Calculated properties

Calculations on a 2D slab of Mo3SSe3Te2 (both in-plane lattice constants changed by -0.5%) with PBEsol yield an average distance from each atom to its closest neighbor of 2.511 angstrom, a geometric thickness (center to center of the outermost atoms) of 3.707 angstrom, a minimum distance from Te to its nearest neighbors of 2.686 angstrom and a longest Te bond length in the first coordination shell of 2.702 angstrom.
Calculations on Ga4Al4N7As in Pm, No. 6 (+1.6% strain along [100], no Poisson relaxation) with PBE yield an average distance from each atom to its closest neighbor of 1.969 angstrom, a minimum distance from N to its nearest neighbors of 1.873 angstrom and a longest N bond length in the first coordination shell of 2.058 angstrom.
Calculations on Rb4Ca3CdCl12 in Im-3m, No. 229 (+1.5% strain along [001], no Poisson relaxation) with LDA yield an average distance from each atom to its closest neighbor of 2.803 angstrom, a minimum distance from Cd to its nearest neighbors of 2.554 angstrom and a longest Cd bond length in the first coordination shell of 2.598 angstrom.
With PBEsol, we obtain for Fe2CoAl in P4/mmm (+4.5% shear strain between [110] and [001]) an average distance from each atom to its closest neighbor of 2.382 angstrom, a minimum distance from Fe to its nearest neighbors of 2.358 angstrom and a longest Fe bond length in the first coordination shell of 2.926 angstrom.
Calculations on W3Mo2CrN6 in C2/m, No. 12 (ε_biax = +2.4% in the (001) plane, all other strains zero) with PBE yield an average distance from each atom to its closest neighbor of 2.175 angstrom, a minimum distance from N to its nearest neighbors of 2.149 angstrom and a longest N bond length in the first coordination shell of 2.316 angstrom.
Calculations on YAlN2 in Pm, No. 6 (using the ScAlN2 cell parameters) with PBEsol yield an average distance from each atom to its closest neighbor of 2.054 angstrom and a mean Y-site bond distance (CN = 6) of 2.235 angstrom.
With PBEsol, we obtain for a sheet of InS an average distance from each atom to its closest neighbor of 2.517 angstrom, a geometric thickness (center to center of the outermost atoms) of 5.159 angstrom, a lattice parameter along the a axis of 3.842 angstrom and a mean S-site bond distance (CN = 3) of 2.517 angstrom.
With r²SCAN, we obtain for Zn2SeTe in P3m1, No. 156 (-3.6% strain along [0001], no Poisson relaxation) an average distance from each atom to its closest neighbor of 2.480 angstrom, a minimum distance from Se to its nearest neighbors of 2.414 angstrom and a longest Se bond length in the first coordination shell of 2.494 angstrom.
With rev-vdW-DF2, we obtain for Ge2Au2Te5 in P-3m1, No. 164 (-2.4% strain along [1-100], no Poisson relaxation) an average distance from each atom to its closest neighbor of 2.849 angstrom, a minimum distance from Te to its nearest neighbors of 2.796 angstrom and a longest Te bond length in the first coordination shell of 3.183 angstrom.
Calculations on a 2D slab of cobaltous bromide (both in-plane lattice constants changed by -1.5%) with PBEsol yield an average distance from each atom to its closest neighbor of 2.516 angstrom, a geometric thickness (center to center of the outermost atoms) of 2.894 angstrom, a minimum distance from Br to its nearest neighbors of 2.516 angstrom and a longest Br bond length in the first coordination shell of 2.516 angstrom.
Calculations on Cs4HFBr2 in Cmmm, No. 65 (using the Cs4HFI2 cell parameters) with PBE yield an average distance from each atom to its closest neighbor of 3.269 angstrom and a mean Br-site bond distance (CN = 14) of 4.185 angstrom.
Calculations on InGaAlAs3 in Imm2 (on the lattice of InGaAlP3) with PBEsol yield an average distance from each atom to its closest neighbor of 2.397 angstrom and a mean As-site bond distance (CN = 4) of 2.424 angstrom.
Calculations on NbW2CN2 in C2, No. 5 (sheared by +1.5% between the [100] and [010] axes) with PBEsol yield an average distance from each atom to its closest neighbor of 2.173 angstrom, a minimum distance from C to its nearest neighbors of 2.168 angstrom and a longest C bond length in the first coordination shell of 2.208 angstrom.
With PBE+D3(BJ), we obtain for ZrTiN2Br2 in Pmm2, No. 25 (using the ZrTiN2Cl2 cell parameters) an average distance from each atom to its closest neighbor of 2.236 angstrom and a mean Br-site bond distance (CN = 2) of 2.635 angstrom.
Calculations on cubic perovskite barium metatitanate (ε_biax = +3% in the (001) plane, all other strains zero) with PBE yield an average distance from each atom to its closest neighbor of 2.209 angstrom, a minimum distance from Ba to its nearest neighbors of 2.886 angstrom and a longest Ba bond length in the first coordination shell of 2.928 angstrom.
With LDA, we obtain for w-BN in P63mc (+3% uniaxial strain along [0001], other dimensions held) an average distance from each atom to its closest neighbor of 1.553 angstrom, a minimum distance from B to its nearest neighbors of 1.553 angstrom and a longest B bond length in the first coordination shell of 1.613 angstrom.
With PBEsol, we obtain for Pd2CuSn in P21/m, No. 11 (using the Ag2CuSn cell parameters) an average distance from each atom to its closest neighbor of 2.733 angstrom and a mean Pd-site bond distance (CN = 12) of 2.914 angstrom.
Calculations on HfTaNbN3 in Cm, No. 8 (sheared by +1.12% between the [001] and [010] axes) with PBE yield an average distance from each atom to its closest neighbor of 2.203 angstrom, a minimum distance from Hf to its nearest neighbors of 2.221 angstrom and a longest Hf bond length in the first coordination shell of 2.267 angstrom.
With PBE, we obtain for CaAl2Si2 in P-3m1, No. 164 (using the SrAl2Si2 cell parameters) an average distance from each atom to its closest neighbor of 2.667 angstrom and a mean Ca-site bond distance (CN = 6) of 3.152 angstrom.
Calculations on rock-salt VN in Fm-3m (on the lattice of VC) with PBE yield an average distance from each atom to its closest neighbor of 2.077 angstrom and a mean N-site bond distance (CN = 6) of 2.077 angstrom.
With PBE, we obtain for AgHgAsS3 in Cc (+1% biaxial strain in the (001) plane, other dimensions held) an average distance from each atom to its closest neighbor of 2.382 angstrom, a minimum distance from As to its nearest neighbors of 2.287 angstrom and a longest As bond length in the first coordination shell of 2.336 angstrom.
With PBE, we obtain for GaInAsSb in Pmm2 (+2% uniaxial strain along [010], other dimensions held) an average distance from each atom to its closest neighbor of 2.644 angstrom, a minimum distance from Ga to its nearest neighbors of 2.578 angstrom and a longest Ga bond length in the first coordination shell of 2.708 angstrom.
With PBEsol, we obtain for Cr2Tl in I4/mmm, No. 139 (+1.5% strain along [001], no Poisson relaxation) an average distance from each atom to its closest neighbor of 2.544 angstrom, a minimum distance from Tl to its nearest neighbors of 2.864 angstrom and a longest Tl bond length in the first coordination shell of 3.032 angstrom.
With rev-vdW-DF2, we obtain for W2Mo2Se3Te5 in P3m1, No. 156 (+2% strain along [0001], no Poisson relaxation) an average distance from each atom to its closest neighbor of 2.659 angstrom, a minimum distance from Mo to its nearest neighbors of 2.563 angstrom and a longest Mo bond length in the first coordination shell of 2.727 angstrom.